At the HSE06 level, a (100)-oriented K2CdSnS4 surface (space group I-4, No. 82) (10.9 Å film) shows a surface energy of 0.2 J/m2. At the PET-MAD-S 1.6 (machine-learned potential) level, a (100)-oriented Sr2Sb surface (space group I4/mmm, No. 139) (4.9 Å film) shows a surface energy of 0.4 J/m2. At the LDA level, a (11-20)-oriented CaAg2Se2 surface (space group P-3m1, No. 164) (8.6 Å film) (remark: doubtful: it includes the strain energy of another functional's geometry) shows a surface energy of 0.6 J/m2. According to r2SCAN, a (100)-oriented W2NiP3 surface (space group C2/m, No. 12) (12.1 Å film) has a surface energy of 2.0 J/m2. At the r2SCAN level, a (0001)-oriented Au3Cu3Ga surface (space group P6_3/m, No. 176) (11.2 Å film) shows a surface energy of 1.0 J/m2. According to optPBE-vdW, a (100)-oriented Ba2Cu3O5 surface (space group Cmmm, No. 65) (7.9 Å film) (remark: doubtful: it includes the strain energy of another functional's geometry) has a surface energy of 0.6 J/m2. According to PBEsol, the (110) surface of SrFe2ZrO6 (space group Pmn21) (8.8 Å film) (remark: not the ground state) has a surface energy of 1.5 J/m2. At the HSE06 level, the (11-20) surface of CaMg5P4 (space group P-3m1) (8.4 Å film) shows a surface energy of 0.9 J/m2. At the rVV10 level, a (001)-oriented BaTeSe2 surface (space group C2/c, No. 15) (10.8 Å film) (remark: doubtful: it includes the strain energy of another functional's geometry) shows a surface energy of 0.4 J/m2. At the EAM (force field) level, a (100)-oriented AgCu3 surface (space group P4/nmm, No. 129) (6.8 Å film) shows a surface energy of 1.3 J/m2. According to r2SCAN, the (100) surface of UO3 (space group P212121) (7.8 Å film) has a surface energy of 0.7 J/m2. According to PBEsol, a (10-11)-oriented ZrTi6Sb6 surface (space group P6/mmm, No. 191) (12.9 Å film) has a surface energy of 1.3 J/m2. At the r2SCAN level, the (001) surface of SnS (space group P212121) (13.9 Å film) (remark: doubtful: it includes the strain energy of another functional's geometry) shows a surface energy of 0.2 J/m2. According to LDA, a (100)-oriented Ga2BAs2Sb surface (space group Imm2, No. 44) (9.7 Å film) (remark: doubtful: it includes the strain energy of another functional's geometry) has a surface energy of 0.9 J/m2. According to TM, the (11-20) surface of Ga5N2As2Sb (space group R3m) (5.6 Å film) (remark: doubtful: it includes the strain energy of another functional's geometry) has a surface energy of 0.4 J/m2. At the r2SCAN level, a (101)-oriented HfZr2Ga2 surface (space group P4/mbm, No. 127) (11.5 Å film) shows a surface energy of 2.0 J/m2. At the r2SCAN level, a (100)-oriented Na3CrO4 surface (space group I-42m, No. 121) (7.5 Å film) shows a surface energy of 0.7 J/m2. According to PBEsol, the (100) surface of FeRh2Sn (space group I4/mmm) (8.2 Å film) has a surface energy of 2.0 J/m2. According to r2SCAN, a (101)-oriented Nb5S4 surface (space group I4/m, No. 87) (12.5 Å film) has a surface energy of 1.5 J/m2. According to EAM (force field), the (11-20) surface of Au3Ag (space group P-6m2) (5.7 Å film) has a surface energy of 1.1 J/m2. According to optB86b-vdW, a (010)-oriented Mg2SSe surface (space group Pmmn, No. 59) (21.3 Å film) (remark: doubtful: it includes the strain energy of another functional's geometry) has a surface energy of 0.6 J/m2. According to PBEsol, the (001) surface of HfCoSi2 (space group Cmcm) (3.9 Å film) has a surface energy of 1.8 J/m2. According to HSE03, a (010)-oriented LaCo2Ga5 surface (space group Immm, No. 71) (10.2 Å film) (remark: doubtful: it includes the strain energy of another functional's geometry) has a surface energy of 1.3 J/m2. At the TM level, a (110)-oriented Zr3TiRh4 surface (space group P4/mmm, No. 123) (11.0 Å film) (remark: doubtful: it includes the strain energy of another functional's geometry) shows a surface energy of 2.0 J/m2. According to PET-OMat-S (machine-learned potential), a (110)-oriented D03 Fe3Ge surface (8.0 Å film) has a surface energy of 1.8 J/m2. According to PET-OMat-S (machine-learned potential), a (100)-oriented Au3Al2 surface (space group Pnma, No. 62) (17.9 Å film) has a surface energy of 1.0 J/m2. At the PBEsol level, the (11-20) surface of CaScB4 (space group P6/mmm) (4.8 Å film) shows a surface energy of 2.5 J/m2. According to r2SCAN+rVV10+SOC, a (10-10)-oriented TiMo2 surface (space group P-3m1, No. 164) (7.6 Å film) (remark: doubtful: it includes the strain energy of another functional's geometry) has a surface energy of 3.2 J/m2. At the PBEsol level, the (001) surface of Np (space group Pnma) (8.3 Å film) shows a surface energy of 2.8 J/m2. According to r2SCAN, a (100)-oriented Ti2NiAs surface (space group P2_1/m, No. 11) (9.3 Å film) has a surface energy of 1.8 J/m2. According to PET-OMat-S (machine-learned potential), a (010)-oriented Sr3Ir2Ga4 surface (space group C2/m, No. 12) (4.5 Å film) has a surface energy of 0.7 J/m2. At the r2SCAN level, a (010)-oriented Zr2TiRuN4 surface (space group P2_1/m, No. 11) (6.4 Å film) shows a surface energy of 2.4 J/m2.